Calculated properties

[r²SCAN] CuGaTe2 in R-3m: cell volume per atom = 23 Å^3/atom